Simulation summary

* PdK₄As₂ (#166): v2-sregTM density of states within about 0.2 eV of the Fermi energy 0.842 states/eV per atom